r2SCAN meta-GGA run on Ga3Ag2Mg3 (Cmcm) finished: λ at the reflectance dip = 630 nm, reflectance at the local minimum of the reflection spectrum = 66 %
r2SCAN meta-GGA run on InCuIrSc (F-43m) finished: λ at the reflectance dip = 500 nm, reflectance at the local minimum of the reflection spectrum = 40 %
r2SCAN+rVV10 run on La8P3Se4F (R-3m) finished: λ at the reflectance dip = 610 nm, reflectance at the local minimum of the reflection spectrum = 9 %
r2SCAN meta-GGA run on Zn9Au4La (I4/mcm) finished: λ at the reflectance dip = 420 nm, reflectance at the local minimum of the reflection spectrum = 55 %
r2SCAN meta-GGA run on Lu4AsS3 (I4/mmm) finished: λ at the reflectance dip = 490 nm, reflectance at the local minimum of the reflection spectrum = 10 %
r2SCAN meta-GGA run on Sr6Au5As (Immm) finished: λ at the reflectance dip = 430 nm, reflectance at the local minimum of the reflection spectrum = 27 %
r2SCAN meta-GGA run on SnAgPd2 (Fm-3m) finished: λ at the reflectance dip = 430 nm, reflectance at the local minimum of the reflection spectrum = 27 %
r2SCAN meta-GGA run on Ni9Zr2Hf (P4/mmm) finished: λ at the reflectance dip = 480 nm, reflectance at the local minimum of the reflection spectrum = 59 %
r2SCAN meta-GGA run on Sr3Cu2In9 (Immm) finished: λ at the reflectance dip = 620 nm, reflectance at the local minimum of the reflection spectrum = 61 %
r2SCAN+rVV10 run on GaAgBa2N (P21/m) finished: λ at the reflectance dip = 530 nm, reflectance at the local minimum of the reflection spectrum = 27 %
r2SCAN+rVV10 run on GdSiI (P-3m1) finished: λ at the reflectance dip = 480 nm, reflectance at the local minimum of the reflection spectrum = 26 %
r2SCAN meta-GGA run on AlZn3Pt4La2 (P-4m2) finished: λ at the reflectance dip = 510 nm, reflectance at the local minimum of the reflection spectrum = 45 %
r2SCAN meta-GGA run on PtRhSc2 (P4/mmm) finished: λ at the reflectance dip = 420 nm, reflectance at the local minimum of the reflection spectrum = 26 %
r2SCAN meta-GGA run on NiMg2 (I4/mmm) finished: λ at the reflectance dip = 480 nm, reflectance at the local minimum of the reflection spectrum = 53 %
r2SCAN meta-GGA run on AlRu5Ge4 (P4/mmm) finished: λ at the reflectance dip = 700 nm, reflectance at the local minimum of the reflection spectrum = 41 %
r2SCAN+rVV10 run on Y4PtAuSe2 (P2/m) finished: λ at the reflectance dip = 430 nm, reflectance at the local minimum of the reflection spectrum = 23 %